First-principles data

structurally reorganized variant of NH2- and NH-bearing amorphous Si3N4, one impact of a neutral 50 eV Ar atom, polar angle 75° from the surface normal, flight line 0.93 Å from H 0.8 Å down from the top and 1.55 Å from N 1.4 Å down from the top, slab temperature 0 K by r²SCAN molecular dynamics (remark: one trajectory, not a mean; a learned potential made the glass) -> max. recoil KE of any H slab atom 1.52 eV